Within r2SCAN+rVV10, LuCsS2 [P6_3/mmc] is found to have an electron band mass of 0.46 m_e.